{"formula": "orthorhombic Cr1 V1", "sg": "Imma", "xc": "HSE06", "formation energy per atom [eV atom⁻¹]": 0.39}
{"formula": "Ce2CuRuSi2", "sg": "P-4m2", "xc": "LDA", "remark": "doubtful: it includes the strain energy of another functional's geometry", "formation energy per atom [eV atom⁻¹]": -0.49}
{"formula": "tetragonal Mg5 Sc3", "sg": "I4/mmm", "xc": "MACE-MPA-0 (machine-learned potential)", "formation energy per atom [eV atom⁻¹]": -0.03}
{"formula": "cubic Ni5 Ta1", "sg": "F-43m", "xc": "PBEsol", "formation energy per atom [eV atom⁻¹]": -0.26}
{"formula": "monoclinic Ag2 Cu5", "sg": "C2/c", "xc": "SevenNet-l3i5 (machine-learned potential)", "formation energy per atom [eV atom⁻¹]": 0.08}
{"formula": "tetragonal Li1 Pd1 Pt1 Zn1", "sg": "I4/mmm", "xc": "PET-OMAD-S (machine-learned potential)", "formation energy per atom [eV atom⁻¹]": -0.53}
{"formula": "rhombohedral Al5 As1 In3 Sb7", "sg": "R3m", "xc": "mBEEF", "remark": "doubtful: it includes the strain energy of another functional's geometry", "formation energy per atom [eV atom⁻¹]": -0.26}
{"formula": "KLaTa2O6", "sg": "Fm-3m", "xc": "PBEsol", "formation energy per atom [eV atom⁻¹]": -2.88}
{"formula": "NiPtSi2", "sg": "Pmc21", "xc": "PBEsol", "formation energy per atom [eV atom⁻¹]": -0.66}
{"formula": "orthorhombic Al1 In2 P1 Sb2", "sg": "F222", "xc": "PBEsol", "formation energy per atom [eV atom⁻¹]": 0.05}
{"formula": "triclinic O11 P4 Ta2", "sg": "P-1", "xc": "PBEsol", "formation energy per atom [eV atom⁻¹]": -2.12}
{"formula": "monoclinic Ba2 Sr1 Te4 Y1", "sg": "P2/m", "xc": "BEEF-vdW", "formation energy per atom [eV atom⁻¹]": -1.66}